Task: estimate the r2SCAN+rVV10 result for the band of the O-H stretch of weakly hydrogen-bonded OH bonded to Si (the lower in wavenumber of 2 such; 2 modes per cell) at the reacting site before the step O-H* + SiMe3(NC4H8) → O-SiMe2(NC4H8)* + CH4 on Q³ α-cristobalite SiO$_2$(101) surface (4.9 SiOH nm⁻²) (supercell cross-section 1.6 nm²) (remark: such values missed their lab check in r2SCAN+rVV10; rough for a hydrogen-bonded group).
Answer: anharmonic wavenumber estimated from a Morse potential 3499 1/cm